1T-TiS2 was studied in r2SCAN+rVV10, where its minimum titanium–sulfur bond distance d_min equals 2.42 Å.